Calculated properties

YNiHgGe2 (space group I-4m2)
functional: HISS
K<sub>0</sub>: 106 GPa